Calculations on a C atom (in C3H7Si; bonded to 2 H and 2 C) of reacted Si(nPr)Cl3 (split into C3H7Si (on Mo) and 3 × Cl (on Mo)) on Mo(110) (clean surface) (adsorbed at a surface density of 0.89 × 10¹⁴ per cm²) with PBEsol ΔSCF on r²SCAN+rVV10 geometries (remark: not checked against measurements; other products may be lower; a charge-transfer final state, so the main line may lie higher) yield a core-level C 1s binding-energy shift (relative to C bonded to 2 H and 2 C in gaseous Si(nPr)Cl3, after adding the adsorbate-free surface's work function) of -1.58 eV.

With optB88-vdW//rev-vdW-DF2, we obtain for the reaction HCl* → Cl* + H* on Si-terminated tetragonal MoSi2(112) precovered with 9.7 F per nm² (1.24 nm² cell) (remark: the same calculation in rev-vdW-DF2 missed its lab check on clean surfaces' barriers; the surface itself rearranges; may include a further rebuilding of the surface; any barrier to entering the layer is left out) an ETS − E(gas-phase reactant) of 0.28 eV.

Calculations on an O atom (bonded to 1 In and 3 Zn at 1.96 to 2.14 Å) in non-crystalline In-Zn oxide of metal composition In:Zn = 1:3 (defect-free, melt-quenched sample 2) with HSE06 on r²SCAN geometries (remark: such values missed their lab check; a learned potential made the glass) yield a ¹⁷O quadrupole coupling constant (C_Q) of -1.38 MHz.

Calculations on the first intermediate in the aqueous cleavage of the Si-N bond of Si(NHSiH3)F2-NHSiH3 (a cluster model of silicon nitride) by acid hydrolysis with H3O⁺ (3 further explicit waters, etchant at 1 mol/L, associative path; at this point: adduct) with ωB97M-V/SMD//B3LYP-D4 yield a Wiberg index of the scissile Si–N bond to the leaving group of 0.52, an IAO atomic charge at the Si centre of 1.91 e, an IAO charge on the leaving N of -0.95 e and a Si–O Wiberg index for the newly created bond of 0.59.

Calculations on the splitting of a free CoCl2(AsH3) molecule into neutral CoCl(AsH3) and Cl fragments with PBE0-D3(BJ)//ωB97X-D3(BJ) (remark: not checked against measurements) yield a bond dissociation energy (BDE) at 0 K of 3.60 eV.

Calculations on an As dopant on an O site (AsO) in monoclinic hafnium dioxide in P2_1/c, no. 14 (4-coordinate O site, mean O–Hf bond length 2.20 Å, spin-only moments 0 μB (charge +3) and 1 μB (charge +2), charge +2 in a higher-lying local minimum) with HSE06 (remark: it has rearranged away from the named sites; one charge is never the lowest (negative U); such energies were too low in their lab check) yield a vertical transition energy for radiative electron capture, initial charge state +3 of 0.42 eV and a vertical absorption energy for exciting an electron from the defect at charge +2 to the conduction band of 3.86 eV.

With r²SCAN+rVV10, we obtain for monoclinic (P21/c) ZrO2 with Lu on 18.8% of the cation sites and compensating vacancies on 4.69% of the O sites (stress-free, one quasi-random Zr26Lu6O61 cell) (remark: not checked against measurements; the monoclinic phase is strongly distorted) a bulk modulus (Voigt–Reuss–Hill average) of 161 GPa and a G_VRH of 75 GPa.

With PBEsol on r²SCAN geometries, we obtain for shear displacement of 1/2[1-10] across the (111) slip plane in Ir (iridium) in Fm-3m, no. 225 (remark: not checked against measurements) an unstable stacking fault energy γ_usf with relaxation only normal to the slip plane of 1329 mJ/m².

Calculations on the N interstitial (N_i) in α-aluminium oxide in R-3c, no. 167 (charge +3, atom: O with 1 N at 1.43 Å and 2 Al at 1.94 to 1.97 Å, 1.4 Å from the defect) with PBEsol ΔSCF on r²SCAN geometries (remark: such values missed their lab check; metastable, as the same atoms form a lower defect) yield an O 1s core-level shift (CLS) referenced to the ideal bulk crystal of 3.84 eV.

With PW6B95-D3(BJ)//ωB97X-D3(BJ), we obtain for the gas-phase reaction SiCl3(CH2CH2CH3) + Si(CH3)(OSiH3)3 → SiCl2(CH3)(CH2CH2CH3) + SiCl(OSiH3)3 (second reactant: a molecular model of a methyl; surface modeled: a low-k organosilicate) (remark: not checked against measurements) a ΔH_rxn at 298 K of -2.7 kJ/mol.

Calculations on the O recoil in SiO2 (silicon dioxide) (α-quartz type, PKA coordinated by 2 Si, 180-atom supercell, 0 K, recoil direction [-0.37 -0.63 1 -0.83], 23° from the direction to a bonded neighbor, impact parameter 0.6 Å with the Si atom 1.5 Å ahead, PKA energy 35.7 eV, single trajectory) with r²SCAN (remark: not checked against measurements) yield a max. PE over trajectory frames (perfect lattice taken as zero) of 25.56 eV.

Calculations on hydrolytic cleavage of the indium–arsenic bond of the InAs model compound In(OH)2(H2O)-AsH2 by H3O⁺ in aqueous acid (explicit solvation by 3 extra waters, 1 molar etchant, hydrolytic mechanism) with B3LYP-D4/C-PCM (remark: this method missed its lab check; the metal has fewer neighbors than in many solids, so may react far more easily than its film; the metal may hold too few waters; ωB97M-V's barriers on metals are below measured ones) yield a free energy difference at 25 °C between the two points that fix the ωB97M-V barrier (upper minus lower) of 93.7 kJ/mol.

Calculations on Mg on a lattice site (MgSi) in diamond cubic silicon (spin magnetic moments of 3 and 2 μB in charge states +1 and 0, respectively) with HSE06 (remark: the spin is unsure) yield a (+1/0) charge transition level above the VBM of 0.20 eV and a (+1/0) charge transition level below the CBM of 0.94 eV. As measured, Si (Fd-3m) has a defect level below the conduction band of 0.256 eV (single crystal, for Mg, donor).

With transition-state theory on rev-vdW-DF2//r²SCAN+rVV10, we obtain for MoCl5 adsorbed on a full inhibitor layer of butylphosphonic acid (bound by BuPO3H2 → PC4H10O3* + ½ H2; 5.4 per nm²) on bare W(110) slab (1.48 nm² surface unit cell, gas-phase pressure of 10 Pa) (remark: not checked against measurements; each molecule is taken to wait as the bound ion; the adsorbed precursor is ionized, so this holds only at about one per cell; with estimated vibrations) a log10 of the equilibrium fractional coverage by the intact molecule at 400 °C, ignoring reactions of -1.0.

Calculations on an In atom (bonded to 5 O; 2.36 Å from the defect) at an O vacancy holding one H (charge +1; as H on metal; the missing O was bonded to 2 In and 1 Ga; nearest metals Ga at 1.8 Å, In at 2.3 Å, In at 2.4 Å, Ga at 3.3 Å and Zn at 3.4 Å) in underdense amorphous InGaZnO4 of density 4.75 g/cm³ with HSE06 on r²SCAN geometries (remark: such values missed their lab check, which had only other elements; a learned potential made the glass) yield a C_Q (e²qQ/h) of ¹¹⁵In of -222 MHz.

With LDA, we obtain for antipolar orthorhombic (Pbca) ZrO2 with Y on 6.25% of the cation sites and compensating vacancies on 1.56% of the O sites (clamped to the polar phase's (001) plane at -2% biaxial strain, in its own lowest orientation, one quasi-random Zr30Y2O63 cell) (remark: not checked against measurements) an energy relative to the polar o-phase (Pca2_1) film of -39.4 meV per formula unit.

Calculations on the reaction N-H* + MoO2Cl2 → N-MoOCl2(OH)* on TiN(111), with a full layer of NH in the places of the next N (0.93 nm² cell) with r²SCAN+rVV10 (remark: not checked against measurements) yield a reaction energy from the separated reactants to the adsorbed products, with the surface annealed of -1.49 eV.

Calculations on the MoH(O)2Br···SiH3SiH2Br product complex formed by gas-phase ligand exchange between MoO2Br2 and Si2H6 (singlet state) with ωB97X-D3(BJ) yield a d(Mo–Br) for the bond broken by the reaction of 3.02 Å, a Mayer bond order of the Mo–Br bond broken in the reaction of 0.28, a d(Si–H) for the bond broken by the reaction of 4.02 Å, a Mayer bond order of the Si–H bond broken in the reaction of 0.00, a Mo-H bond distance (bond that forms during the reaction) of 1.70 Å and a Mo-H MBO (bond formed on reaction) of 0.94.

Calculations on a substrate-free layer, 0.7 nm thick, parallel to the (001) plane of Ni2Si (dinickel silicide) in Pnma, no. 62 (12 atomic layers, Ni termination top and bottom, bulk-truncated d12(Ni–Si) = 0.64 Å) with r²SCAN (remark: this method missed its lab check on elements' work functions) yield an electron work function of 4.75 eV.

Calculations on gaseous YF3 (name: yttrium trifluoride) with ωB97M-V without VV10//ωB97X-D3(BJ) (remark: not checked against measurements) yield a static isotropic electronic polarizability α_iso of 4.56 Å^3.

Calculations on a Ga atom (neighbours O at 1.83, 1.83 and 1.83 Å; nearest metal In at 3.06 Å; 2.01 Å from the defect) at an O vacancy (charge +1; the missing O was bonded to 1 In, 2 Ga and 1 Zn; nearest metals In at 2.0 Å, Ga at 2.0 Å, Zn at 2.5 Å, Ga at 2.5 Å and Ga at 3.5 Å) in amorphous indium gallium zinc oxide with an atomic ratio of In:Ga:Zn = 3:2:1 with HSE06 on r²SCAN geometries (remark: a learned potential made the glass; this form is never the stable one in HSE06) yield a s-projected atomic spin population (PAW sphere) of 0.035 electrons, an on-site p spin magnetisation within the PAW radius of 0.070 electrons and a d-orbital spin population in the atom's PAW sphere of 0.015 electrons.

Calculations on the transition state for gas-phase oxidative addition of H2 to RhCl(CO) to give RhH2Cl(CO) (on the singlet potential energy surface) with ωB97X-D3(BJ) (remark: spin-contaminated) yield a d(H–H) of the breaking bond of 0.76 Å, a Mayer bond order for the hydrogen–hydrogen bond being cleaved of 1.00, a forming Rh–H bond length of 5.29 Å and a Rh–H Mayer bond order (forming bond) of 0.00.

Calculations on a metal-ferroelectric-metal stack of (001)-oriented Pca2_1 Hf0.5Zr0.5O2 and Si-terminated CoSi2(001) at zero bias (film: 12 cation layers of ordered alloy, electrodes: fluorite-type CoSi2 strained to film, model: abrupt and single-domain, polarization reference: cubic fluorite) with RPBE on r²SCAN+rVV10 geometries (remark: the same calculation in r2SCAN+rVV10 missed its lab check; the electrode is strained by up to 5.1%; includes any change in the interface's bonding) yield an electron barrier change ΔΦn upon polarization switching (away from the electrode minus toward it) of 0.02 eV.

Calculations on gaseous MoBr5 (name: molybdenum pentabromide) with ωB97M-V//ωB97X-D3(BJ) (remark: not checked against measurements) yield an EA (vertical) of 3.74 eV, an EA (adiabatic) of 4.44 eV and a first VDE of the corresponding monoanion of 4.51 eV.

Calculations on TiO2 (rutile phase, 8-f.u. supercell, 1 Ti replaced with Sn) (biaxially strained (001) film, ε = 0%, space group C2/m) with LDA (remark: not checked against measurements) yield a deformation energy vs. the unstressed lattice of 0.0 meV per formula unit and an in-plane stress (σxx + σyy)/2 (tensile positive) of 0.0 GPa.

With r²SCAN+rVV10, we obtain for an F atom (in F5Mo; bonded to Mo; 2.1 Å above the adsorbate-free surface's top heavy atom; one of 4 alike) of reacted MoF6 (split into F5H2MoN (with NH2 from the slab, with no bond to the surface) and F (on Si)) on (0001) face of beta-Si3N4 bearing 6.0 NH2 and 6.0 NH species per square nanometre (adsorbed at a surface density of 0.67 × 10¹⁴ per cm²) (remark: other products may be lower) a bond distance R(F–Mo) of 1.87 Å.

Calculations on the TiCl4⁺ + PH3 + 2e⁻ channel in electron ionization of gas-phase TiCl4(PH3) with PBE0-D3(BJ)//ωB97X-D3(BJ) (remark: not checked against measurements) yield an Eth (thermochemical, 0 K) of 11.39 eV.

With ωB97M-V//ωB97X-D3(BJ), we obtain for the gas-phase dissociative electron attachment e⁻ + SnH2(tBu) → SnH(tBu) + H⁻ (remark: not checked against measurements) an Eth (thermochemical, 0 K) of 1.30 eV.

Calculations on the dissociation of adsorbed SiH3I into adsorbed SiH2I and H on Cu(111) with optB88-vdW//rev-vdW-DF2 (remark: the same calculation in rev-vdW-DF2 missed its lab check) yield a forward activation barrier from the adsorbed reactant of 0.03 eV and an ETS − E(gas-phase reactant) of -0.49 eV.

Calculations on the gas-phase reaction [In(NEt2)3]2 → 2 In(NEt2)3 with ωB97M(2)//PBE0-D3(BJ) (remark: not checked against measurements) yield a Δ_dissH(298 K) of 185.5 kJ/mol.

Calculations on an N atom (bonded to 1 Al at 1.81 Å and 2 Ga at 1.85 Å; 3.7 Å from the defect's centre; 1.0 Å into the Al0.25Ga0.75N from the interface at the N face (000-1) of Al0.25Ga0.75N) at an N vacancy (charge -1; 2.3 Å into the amorphous Si3N4 from the interface at the N face (000-1) of Al0.25Ga0.75N) in a stack of Si3N4 on polar-face Al0.25Ga0.75N with r²SCAN ΔSCF on HSE06 geometries (remark: atoms' shifts narrowly missed their lab check; one small model of the interface; includes a wider rearrangement of the stack; a bond of the stack has broken) yield a N 1s XPS chemical shift relative to the average binding energy inside defect-free Al0.25Ga0.75N of -1.79 eV.

With r²SCAN-D4//ωB97X-D3(BJ), we obtain for the pre-reaction complex in the gas-phase reaction of HfCl4 with Si(OH)2(OSiH3)2 to give Hf(OSi(OH)(OSiH3)2)Cl3 and HCl (singlet; second reactant: a molecular model of a geminal silanol; surface modeled: silica) (remark: not checked against measurements) a ΔH(298 K) relative to separated reactants of -78.0 kJ/mol.